Simulation summary

Within PET-MAD-S 1.6 (machine-learned potential), Br$_{2}$ClCs$_{3}$H$_{3}$Rb$_{3}$ in Cm is found to have a G$_{Hill}$ of 6.92 GPa, a VRH-averaged elastic modulus E of 17.13 GPa, a Γ-point frequency of the computational cell's topmost phonon branch of 547.9 cm-1, a mixing energy relative to CsRbHCl and CsRbHBr in the R3m structure of 1.468 meV atom⁻¹, a Poisson's ratio from the Hill-averaged bulk and shear moduli of 0.238 and a polycrystalline longitudinal elastic wave velocity v$_{l}$ of 2.490 km/s.

Within HSE06, Cu$_{2}$O$_{4}$Si in I$\bar{4}$2d (-0.8% biaxial strain in the (001) plane) (remark: doubtful) is found to have a calculated E$_{g}$ of 2.47 eV.

Within B3PW91, AlN$_{2}$Sc in C2/m (+1% uniaxial strain along [100]) is found to have a calculated smallest direct gap of 3.161 eV.

Au$_{7}$Sn in Fm$\bar{3}$m (on the lattice of Pt7Sn) was studied in r²SCAN, where its electron-phonon interaction constant lambda equals 0.302 and its electronic MFP λ$_{e}$ (T = 300 K) equals 13.52 nm.